{"formula": "HCOOH adsorbed on Mo(110) precovered with 5.3 Br per nm²", "case": "1.12 nm² cell", "xc": "rev-vdW-DF2", "remark": "the layer rearranges into a higher form than its reference, and a lower one may exist", "shortest bond from adsorbate O to surface Mo [Å]": 2.10, "shortest bond from adsorbate C to surface Mo [Å]": 2.44, "longest O-C bond length within the adsorbate [Å]": 1.47, "C-H bond length within the adsorbate [Å]": 1.10, "O-H bond length within the adsorbate [Å]": 0.99}